Computed values

Formula	Case	Theory	Relative contribution of the named vibration to the band [%]
hydroxylated α-cristobalite SiO2(101) (single silanols, 4.9 OH/nm²)	band of the bend of OH bonded to Si (mixed with the Si-O stretch of OH bonded to Si; motion of the slab's own bonds; one mode per cell) at the reacting site before the step O-H* + BCl3 → O-BCl2* + HCl, 1.6 nm² cell	r²SCAN+rVV10	61